{"compound": "Hf2TiNbO8", "space_group": "P1, triclinic", "method": "r2SCAN meta-GGA", "maximum site-projected spin moment [μB]": 0.586}
{"compound": "NbSnS4", "space_group": "P-6m2", "method": "LDA (VWN)", "density of electronic states g(E) within roughly 0.2 eV on either side of the Fermi level [states/eV per atom]": 0.549}
{"compound": "In6TeSSe4", "system": "sheet, +3.2% uniaxial strain in its plane, at right angles to a shortest lattice vector, other dimensions held", "method": "r2SCAN meta-GGA", "average nearest-neighbour interatomic distance [angstrom]": 2.654, "vertical distance between the top and bottom atoms [angstrom]": 5.533, "shortest S–X distance (X in the first shell) [angstrom]": 2.555, "distance from S to its farthest first-shell neighbor [angstrom]": 2.565}
{"compound": "In4NAs3", "space_group": "Pmm2, orthorhombic", "system": "+1% biaxial strain in the (010) plane", "method": "DFT-LDA", "length of lattice vector a [angstrom]": 4.094, "cell parameter along the b axis [angstrom]": 8.168, "c-axis length [angstrom]": 5.754, "crystal density [g/cc]": 6.024, "average nearest-neighbour interatomic distance [angstrom]": 2.390, "shortest As–X distance (X in the first shell) [angstrom]": 2.564}
{"compound": "TiTaRuCu", "space_group": "F-43m", "method": "MACE-MPA-0 (machine-learned potential)", "formation energy per atom [eV atom⁻¹]": -0.20}
{"compound": "wurtzite gallium bismuthide", "space_group": "P63mc, hexagonal", "method": "PBE+D4", "remark": "doubtful", "density of electronic states g(E) within roughly 0.2 eV on either side of the Fermi level [states/eV per atom]": 0.062}
{"compound": "ordered Cd0.5Zn0.5S0.5Se0.5", "space_group": "P3m1, trigonal", "system": "-2.4% uniaxial strain along [0001], other dimensions held", "method": "r2SCAN meta-GGA", "frequency of the lowest Γ-point optical mode (negative values denote imaginary frequencies) [cm^-1]": 41.64}
{"compound": "ordered Ta0.5Nb0.5Co3", "space_group": "P4/mmm, tetragonal", "system": "-2.4% biaxial strain in the (100) plane", "method": "DFT (PBE)", "density of electronic states g(E) within roughly 0.2 eV on either side of the Fermi level [states/eV per atom]": 1.029, "E_strain [meV atom⁻¹]": 18.50, "half-trace of the in-plane stress tensor (compression negative) [GPa]": -10.30}
{"compound": "CrZn3As2Cl2", "space_group": "Cmm2, orthorhombic", "method": "PW91", "magnetization M [μB per atom]": 0.50}
{"compound": "Ag2PbGeSe4", "space_group": "I-4", "method": "PBE+D3(BJ)", "computed electronic band gap [eV]": 0.50}
{"compound": "ScInAl2N4", "space_group": "Pm", "system": "+0.5% biaxial strain in the (100) plane", "method": "DFT (PBEsol)", "length of lattice vector a [angstrom]": 5.107, "cell parameter along the b axis [angstrom]": 3.308, "c-axis length [angstrom]": 5.904, "crystal density [g/cc]": 4.491, "average nearest-neighbour interatomic distance [angstrom]": 1.948, "shortest Sc–X distance (X in the first shell) [angstrom]": 2.065}
{"compound": "Sr2InMnO5F", "space_group": "Pmmm, orthorhombic", "method": "DFT (PBEsol)", "remark": "not the ground state; doubtful", "density of electronic states g(E) within roughly 0.2 eV on either side of the Fermi level [states/eV per atom]": 0.157, "spin polarization near EF [%]": 95.17}
{"compound": "Cd4ZnSe4Te", "space_group": "R3m", "method": "DFT (PBE)", "length of lattice vector a [angstrom]": 4.375, "c-axis length [angstrom]": 53.87, "crystal density [g/cc]": 5.347, "average nearest-neighbour interatomic distance [angstrom]": 2.644, "shortest Cd–X distance (X in the first shell) [angstrom]": 2.671, "distance from Cd to its farthest first-shell neighbor [angstrom]": 2.847}
{"compound": "Si2CGe", "space_group": "P3m1, trigonal", "method": "DFT (PBEsol)", "formation energy per atom [eV atom⁻¹]": 0.34}
{"compound": "ordered In0.5Ga0.25Al0.25N", "space_group": "I-4, tetragonal", "system": "+3% shear strain between [100] and [001]", "method": "HSE06@PBE", "computed electronic band gap [eV]": 1.97}
{"compound": "MnAuNiIn", "space_group": "F-43m, cubic", "method": "DFT (PBEsol)", "formation energy per atom [eV atom⁻¹]": -0.01}